Within HSE12s, Fe3CoSi4 (R3, #146) is found to have a calculated VBM–CBM gap of 0.00 eV.

Within PBEsol+DMFT, Ta2Cr3C2N3 (P3m1) is found to have a calculated VBM–CBM gap of 0.00 eV.

Within HSE06, Y5Zn3 (P63/mcm) is found to have a calculated VBM–CBM gap of 0.00 eV.

BaP (P-6m2) was studied in PBE0, where its calculated VBM–CBM gap equals 1.97 eV.

Ge2N2O (Cmc21) (+1.5% uniaxial strain along [100]) was studied in PBE0, where its calculated VBM–CBM gap equals 5.13 eV.

Within BEEF-vdW, Nb8Co4SnSb3 (Cm, #8) ((100) plane strained biaxially by -2.4%) is found to have a calculated VBM–CBM gap of 0.00 eV.

Within PBEsol, CaP2O4 (I4/mmm, #139) (remark: doubtful: two programs disagree under PBEsol) is found to have a calculated VBM–CBM gap of 0.94 eV.

Within LDA, TiPtCo2 (P21/m) is found to have a calculated VBM–CBM gap of 0.00 eV.

Within HISS, Fe5Al3 (Cmmm, #65) (uniaxial [001] strain of +1.5%, laterally clamped) is found to have a calculated VBM–CBM gap of 0.00 eV.

Within LDA, YCo (Cmcm, #63) ([100] axis strained uniaxially by -1%) is found to have a calculated VBM–CBM gap of 0.00 eV.

Within r2SCAN, ZrRh6Al (P4/mmm, #123) ((001) plane strained biaxially by -2%) is found to have a calculated VBM–CBM gap of 0.00 eV.

TaNb2Ni2Al7 (Cm, #8) was studied in LDA, where its calculated VBM–CBM gap equals 0.00 eV.

Within HSE06, NaSr3Pd (I4mm, #107) is found to have a calculated VBM–CBM gap of 0.00 eV.

SrCaO2 (R-3m) (+1% biaxial strain in the (0001) plane) was studied in LDA, where its calculated VBM–CBM gap equals 3.27 eV.

Within r2SCANh, wurtzite-stannite CZGeSe ((100) plane strained biaxially by -1.6%) is found to have a calculated VBM–CBM gap of 0.88 eV. In the lab, unstrained Cu2ZnGeSe4 (phase not stated) shows a band gap of 1.63 eV (direct).

GeSnO4 (C2, #5) was studied in LDA, where its calculated VBM–CBM gap equals 2.45 eV.

Within HSE12s, Ba2Pd3SiZn4 (C222) is found to have a calculated VBM–CBM gap of 0.00 eV.

Within rSCAN, Pb2HfSnO6 (P4/mmm, #123) is found to have a calculated VBM–CBM gap of 2.93 eV.

LaY2O4I (P4/mmm, #123) was studied in evGW@r2SCAN, where its calculated VBM–CBM gap equals 3.50 eV.

Within HSE06, Mg2AsP7 (P1) (-3% uniaxial strain along [001]) is found to have a calculated VBM–CBM gap of 0.98 eV.

C8H9NOTe (P-1) (at 1.5 GPa) was studied in LDA, where its calculated VBM–CBM gap equals 2.25 eV.

Within optB88-vdW, IrCu (Pm-3m, #221) is found to have a calculated VBM–CBM gap of 0.00 eV.

Within r2SCAN, In8As7Sb (P-4m2, #115) ((001)-plane biaxial strain: +3.6%, cell clamped out of plane) is found to have a calculated VBM–CBM gap of 0.00 eV.

In5Ga3P4As4 (Cm, #8) was studied in HSE06, where its calculated VBM–CBM gap equals 1.08 eV.